## Al8ZnNi6 (space group R-3), neutral interstitial oxygen atom, 60-atom cell
SOGGA results
remark: doubtful
DOS near E_F (about ±0.4 eV): 0.339 states/eV per atom

## AlCdAgTe3 (space group Cm)
GGA-PBEsol results
remark: without LO-TO splitting
highest optical phonon frequency at Γ: 323 cm⁻¹